Compound, Space group, Case, Method, Result
monoclinic SnZnAsP (010) surface, Cc, t_film = 12.2 Å, WC, ionization potential 4.9 eV
orthorhombic SnZrS₄ (110) surface, Imma, t_film = 10.2 Å, HSE06@PBE, electron affinity χ 4.7 eV
B2 AlNi (110) surface, -, t_film = 10.2 Å, DFT (LDA), average DOS within approximately ±0.2 eV of the Fermi level 0.498 states/eV per atom
trigonal Zn₃BeS₃Se (112̄0) surface, P3m1, t_film = 9.4 Å, DFT-PBEsol, ionization potential 5.8 eV
trigonal Zn₂HgS₂Se, P3m1, -, DFT-r2SCAN, calculated E_LUMO − E_HOMO 0.025 eV
monoclinic GaInS₃ (010) surface, Cm, t_film = 3.8 Å, DFT-PBE, electron affinity χ 3.9 eV
tetragonal Ga₃P₂As (100) surface, I4̄m2, t_film = 7.8 Å, DFT-PBEsol, avg. NN distance r_NN 2.352 Å; vertical distance between the film's topmost and bottommost nuclei 6.398 Å; minimum interatomic distance 2.322 Å
WMoSi4, -, "(100) film, about 8 Å thick ({001} on the underlying tetragonal axes), with Al for the outermost Si", DFT-PBE, work function Φ 3.3 eV